formula; symmetry; case; theory; remark; mean atomic volume [Å3/atom]
orthorhombic aluminium molybdate; Pbcn, No. 60; -; DFT-r2SCAN; -; 15
Bi2S1.125Se1.875; P1; random alloy; r2SCAN+rVV10; "The cell didn't keep the structure that is given, since its atoms moved up to 1.1 Å from their sites, so its values are those of a distorted form; The semilocal gap was 0.17 eV narrower at other k-points than at the end members' valleys, so the gap is too wide by about that"; 29